Compound, Space group, Case, Functional, Result
CeIrI, No. 164, Mössbauer signal from 193Ir nuclei, r2SCAN+rVV10, isomer shift (IS) at the Ir site relative to Ir metal 2.32 mm/s
Zr6Ru5Ir, Immm, 193Ir Mössbauer spectrum, DFT-r2SCAN, isomer shift (IS) at the Ir site relative to Ir metal 1.48 mm/s
CaIr2In5, No. 71, Mössbauer signal from 193Ir nuclei, DFT-r2SCAN, isomer shift (IS) at the Ir site relative to Ir metal -0.16 mm/s
RhIr, P4/mmm, 193Ir Mössbauer spectrum, DFT-r2SCAN, isomer shift (IS) at the Ir site relative to Ir metal 0.46 mm/s
Mg2Ir6B, No. 225, Mössbauer signal from 193Ir nuclei, DFT-r2SCAN, isomer shift (IS) at the Ir site relative to Ir metal 0.04 mm/s
Ca2La2Ir, No. 123, Mössbauer signal from 193Ir nuclei, DFT-r2SCAN, isomer shift (IS) at the Ir site relative to Ir metal 3.71 mm/s
Zr3NiRhIrAl3, No. 174, Mössbauer signal from 193Ir nuclei, DFT-r2SCAN, isomer shift (IS) at the Ir site relative to Ir metal 1.97 mm/s
LaIrSn3, Pmn21, 193Ir Mössbauer spectrum, DFT-r2SCAN, isomer shift (IS) at the Ir site relative to Ir metal -0.31 mm/s
Ir2NbGa, No. 139, Mössbauer signal from 193Ir nuclei, DFT-r2SCAN, isomer shift (IS) at the Ir site relative to Ir metal 0.06 mm/s
Co3Ir2, No. 12, Mössbauer signal from 193Ir nuclei, DFT-r2SCAN, isomer shift (IS) at the Ir site relative to Ir metal 0.58 mm/s
BaIrZn2Ga, No. 123, Mössbauer signal from 193Ir nuclei, DFT-r2SCAN, isomer shift (IS) at the Ir site relative to Ir metal 0.45 mm/s
KSr2IrH8, No. 164, Mössbauer signal from 193Ir nuclei, DFT-r2SCAN, isomer shift (IS) at the Ir site relative to Ir metal 0.52 mm/s
Sr3IrC4, No. 12, Mössbauer signal from 193Ir nuclei, DFT-r2SCAN, isomer shift (IS) at the Ir site relative to Ir metal 1.38 mm/s
CaIrZnSi2, No. 119, Mössbauer signal from 193Ir nuclei, DFT-r2SCAN, isomer shift (IS) at the Ir site relative to Ir metal 0.16 mm/s
Sc4FeIr, No. 15, Mössbauer signal from 193Ir nuclei, DFT-r2SCAN, isomer shift (IS) at the Ir site relative to Ir metal 2.60 mm/s
MgIrPdZn, No. 216, Mössbauer signal from 193Ir nuclei, DFT-r2SCAN, isomer shift (IS) at the Ir site relative to Ir metal -0.86 mm/s; ΔE_Q(Ir) 0.00 mm/s